Sc-substituted wurtzite GaN (41.7% cation-site substitution), (0001) film, -3% biaxial strain, one Ga₂₈Sc₂₀N₄₈ SQS by r²SCAN+rVV10 → mean net Bader charge of Ga 1.64 e, mean net Bader charge of Sc 1.87 e, mean net Bader charge of N -1.74 e
La-substituted wurtzite Ga₀.₇₅Sc₀.₂₅N (16.7% cation-site substitution), fully relaxed, single Ga₂₈Sc₁₂La₈N₄₈ SQS by r²SCAN+rVV10 → mean net Bader charge of Ga 1.60 e, mean net Bader charge of La 1.83 e, mean net Bader charge of Sc 1.89 e, mean net Bader charge of N -1.71 e
Ga₀.₇₅Sc₀.₂₅N in the NaCl (B1) structure containing 8.33% boron on the metal sites, fully relaxed, single Ga₃₂Sc₁₂B₄N₄₈ SQS by r²SCAN+rVV10 → mean net Bader charge of Ga 1.68 e, mean net Bader charge of Sc 1.93 e, mean net Bader charge of B 2.26 e, mean net Bader charge of N -1.79 e
O-doped wurtzite Ga₀.₇₅Sc₀.₂₅N with O on 6.25% of anion sites and charge-compensating vacancies on 2.08% of cation sites, fully relaxed, single Ga₃₅Sc₁₂N₄₅O₃ SQS by r²SCAN+rVV10 → mean net Bader charge of Ga 1.66 e, mean net Bader charge of Sc 1.91 e, mean net Bader charge of N -1.71 e, mean net Bader charge of O -1.34 e
layered hexagonal (held flat) GaN with Mg on 2.08% of the cation sites and O on 2.08% of the anion sites, stress-free, one quasi-random Ga47MgN47O cell by r²SCAN+rVV10 → mean net Bader charge of Ga 1.71 e, mean net Bader charge of Mg 1.72 e, mean net Bader charge of N -1.72 e, mean net Bader charge of O -1.44 e
layered hexagonal (held flat) GaN with Mg on 12.5% of the cation sites and Si on 12.5% of the cation sites, stress-free, one quasi-random Ga36Mg6Si6N48 cell by r²SCAN+rVV10 → mean net Bader charge of Ga 1.70 e, mean net Bader charge of Si 3.12 e, mean net Bader charge of Mg 1.71 e, mean net Bader charge of N -1.88 e
Hf₀.₅Zr₀.₅O₂:(Ga,Ta) in the polar Pca2₁ phase, on 3.12% and 3.12% of cation sites respectively, fully relaxed, single Hf₁₅Zr₁₅GaTaO₆₄ SQS by r²SCAN+rVV10 → mean net Bader charge of Ga 2.02 e, mean net Bader charge of Hf 2.73 e, mean net Bader charge of Zr 2.69 e, mean net Bader charge of Ta 3.04 e, mean net Bader charge of O -1.35 e
Sc-substituted wurtzite GaN (50% cation-site substitution), (0001) film, +2% biaxial strain, one Ga₂₄Sc₂₄N₄₈ SQS by r²SCAN+rVV10 → mean net Bader charge of Ga 1.63 e, mean net Bader charge of Sc 1.90 e, mean net Bader charge of N -1.76 e
GaN in the flat-layer P6_3/mmc-type hexagonal structure (planarity imposed), 16.7% of cation sites occupied by In, fully relaxed, single Ga₄₀In₈N₄₈ SQS by r²SCAN+rVV10 → mean net Bader charge of Ga 1.69 e, mean net Bader charge of In 1.65 e, mean net Bader charge of N -1.69 e
GaN in the flat-layer P6_3/mmc-type hexagonal structure (planarity imposed), 8.33% of cation sites occupied by Nd, fully relaxed, single Ga₄₄Nd₄N₄₈ SQS by r²SCAN+rVV10 → mean net Bader charge of Ga 1.68 e, mean net Bader charge of Nd 1.89 e, mean net Bader charge of N -1.70 e
random zinc-blende In0.25Ga0.75P alloy by r2SCAN → mean Bader charge per Ga atom 0.92 e, mean Bader charge per In atom 0.96 e, mean Bader charge per P atom -0.93 e
ZB GaN containing 16.7% magnesium and 16.7% hafnium (cation basis), fully relaxed, single Ga₃₂Mg₈Hf₈N₄₈ SQS by r²SCAN+rVV10 → mean net Bader charge of Ga 1.63 e, mean net Bader charge of Hf 2.30 e, mean net Bader charge of Mg 1.69 e, mean net Bader charge of N -1.75 e
zinc blende GaN doped with 58.3% Sc on the cation sites, fully relaxed, single Sc₂₈Ga₂₀N₄₈ SQS by r²SCAN+rVV10 → mean net Bader charge of Ga 1.60 e, mean net Bader charge of Sc 1.87 e, mean net Bader charge of N -1.76 e
Al₀.₆₇Sc₀.₃₃N in the flat-layer P6_3/mmc-type hexagonal structure (planarity imposed), 50% of cation sites occupied by Ga, fully relaxed, single Ga₂₄Sc₁₆Al₈N₄₈ SQS by r²SCAN+rVV10 → mean net Bader charge of Ga 1.68 e, mean net Bader charge of Al 2.50 e, mean net Bader charge of Sc 1.89 e, mean net Bader charge of N -1.89 e
tetragonal P42/nmc Hf₀.₅Zr₀.₅O₂ with Ga substituting 6.25% of the cation sites and charge-compensating vacancies on 1.56% of the O sites, fully relaxed, single Hf₁₅Zr₁₅Ga₂O₆₃ SQS by r²SCAN+rVV10 → mean net Bader charge of Ga 1.99 e, mean net Bader charge of Hf 2.73 e, mean net Bader charge of Zr 2.70 e, mean net Bader charge of O -1.35 e
layered hexagonal (held flat) GaN with La on 33.3% of the cation sites, clamped to the wurtzite phase's (0001) plane at 0% biaxial strain, one quasi-random Ga32La16N48 cell by r²SCAN+rVV10 → mean net Bader charge of Ga 1.55 e, mean net Bader charge of La 1.87 e, mean net Bader charge of N -1.66 e
zinc blende GaN with Yb on 4.17% of the cation sites, stress-free, one quasi-random Ga46Yb2N48 cell by r²SCAN+rVV10 → mean net Bader charge of Ga 1.65 e, mean net Bader charge of Yb 1.93 e, mean net Bader charge of N -1.66 e
wurtzite GaN with Li on 12.5% of the cation sites and Ti on 25% of the cation sites, stress-free, one quasi-random Ga30Ti12Li6N48 cell by r²SCAN+rVV10 → mean net Bader charge of Ga 1.66 e, mean net Bader charge of Li 0.88 e, mean net Bader charge of Ti 2.04 e, mean net Bader charge of N -1.66 e
wurtzite GaN with Dy on 16.7% of the cation sites, stress-free, one quasi-random Ga40Dy8N48 cell by r²SCAN+rVV10 → mean net Bader charge of Ga 1.64 e, mean net Bader charge of Dy 1.91 e, mean net Bader charge of N -1.68 e
(Zn, Si) co-doped layered hexagonal GaN with 25% Zn and 25% Si on the cation sites, layers held flat, fully relaxed, single Ga₂₄Zn₁₂Si₁₂N₄₈ SQS by r²SCAN+rVV10 → mean net Bader charge of Ga 1.70 e, mean net Bader charge of Zn 1.15 e, mean net Bader charge of Si 3.12 e, mean net Bader charge of N -1.92 e
tetragonal (P42/nmc) Hf0.5Zr0.5O2 with Ga on 12.5% of the cation sites and compensating vacancies on 3.12% of the O sites, clamped to the polar phase's (001) plane at 0% biaxial strain, in its own lowest orientation, one quasi-random Hf14Zr14Ga4O62 cell by r²SCAN+rVV10 (remark: the tetragonal cell is distorted, and is tetragonal only on average) → mean net Bader charge of Ga 1.98 e, mean net Bader charge of Hf 2.73 e, mean net Bader charge of Zr 2.69 e, mean net Bader charge of O -1.35 e
wurtzite GaN co-doped with Mg (16.7% of cation sites) and Zr (16.7% of cation sites), fully relaxed, single Ga₃₂Mg₈Zr₈N₄₈ SQS by r²SCAN+rVV10 → mean net Bader charge of Ga 1.64 e, mean net Bader charge of Mg 1.70 e, mean net Bader charge of Zr 2.29 e, mean net Bader charge of N -1.76 e
Ga₀.₇₅Sc₀.₂₅N in the flat-layer P6_3/mmc-type hexagonal structure (planarity imposed), 12.5% of cation sites occupied by B, fully relaxed, single Ga₃₀Sc₁₂B₆N₄₈ SQS by r²SCAN+rVV10 → mean net Bader charge of Ga 1.67 e, mean net Bader charge of B 2.24 e, mean net Bader charge of Sc 1.90 e, mean net Bader charge of N -1.80 e
wurtzite GaN co-doped with Mg (4.17% of cation sites) and Si (4.17% of cation sites), fully relaxed, single Ga₄₄Mg₂Si₂N₄₈ SQS by r²SCAN+rVV10 → mean net Bader charge of Ga 1.67 e, mean net Bader charge of Mg 1.70 e, mean net Bader charge of Si 3.14 e, mean net Bader charge of N -1.73 e
B-substituted wurtzite GaN (20.8% cation-site substitution), fully relaxed, single Ga₃₈B₁₀N₄₈ SQS by r²SCAN+rVV10 → mean net Bader charge of Ga 1.66 e, mean net Bader charge of B 2.23 e, mean net Bader charge of N -1.78 e
Sc-substituted wurtzite GaN (41.7% cation-site substitution), fully relaxed, single Ga₂₈Sc₂₀N₄₈ SQS by r²SCAN+rVV10 → mean net Bader charge of Ga 1.64 e, mean net Bader charge of Sc 1.89 e, mean net Bader charge of N -1.74 e
vacancy-compensated Mg-doped zinc-blende GaN (6.25% of cation sites substituted, 2.08% of N sites vacant), fully relaxed, single Ga₄₅Mg₃N₄₇ SQS by r²SCAN+rVV10 → mean net Bader charge of Ga 1.64 e, mean net Bader charge of Mg 1.67 e, mean net Bader charge of N -1.68 e
ZB GaN containing 12.5% zinc and 12.5% silicon (cation basis), fully relaxed, single Ga₃₆Zn₆Si₆N₄₈ SQS by r²SCAN+rVV10 → mean net Bader charge of Ga 1.66 e, mean net Bader charge of Si 3.14 e, mean net Bader charge of Zn 1.11 e, mean net Bader charge of N -1.77 e
(Mg, Nb) co-doped layered hexagonal GaN with 16.7% Mg and 8.33% Nb on the cation sites, layers held flat, fully relaxed, single Ga₃₆Mg₈Nb₄N₄₈ SQS by r²SCAN+rVV10 → mean net Bader charge of Ga 1.70 e, mean net Bader charge of Mg 1.71 e, mean net Bader charge of Nb 2.39 e, mean net Bader charge of N -1.76 e
wurtzite GaN co-doped with Sr (25% of cation sites) and Sn (25% of cation sites), fully relaxed, single Ga₂₄Sr₁₂Sn₁₂N₄₈ SQS by r²SCAN+rVV10 → mean net Bader charge of Ga 1.61 e, mean net Bader charge of Sr 1.45 e, mean net Bader charge of Sn 1.94 e, mean net Bader charge of N -1.66 e
(Ca, Si) co-doped layered hexagonal GaN with 25% Ca and 25% Si on the cation sites, layers held flat, fully relaxed, single Ga₂₄Ca₁₂Si₁₂N₄₈ SQS by r²SCAN+rVV10 → mean net Bader charge of Ga 1.63 e, mean net Bader charge of Ca 1.45 e, mean net Bader charge of Si 3.09 e, mean net Bader charge of N -1.95 e
polar orthorhombic (Pca21) ZrO2 with Ga on 6.25% of the cation sites and compensating vacancies on 1.56% of the O sites, stress-free, one quasi-random Zr30Ga2O63 cell by r²SCAN+rVV10 → mean net Bader charge of Ga 2.00 e, mean net Bader charge of Zr 2.69 e, mean net Bader charge of O -1.34 e